Computed values

The (110) surface of PdTl2F6 [Fm-3m] (12.1 Å film) was studied in PBEsol, where its E_vac − E_VBM equals 7.27 eV.
V_Cd (q = 0) (site 3 of 3) in Rh2Cd5 [Pbam] (28-atom cell) was studied in r2SCAN, where its mean outward displacement of first-shell atoms from the defect site equals -0.043 Å and its maximum host-atom displacement Δr_max equals 0.241 Å.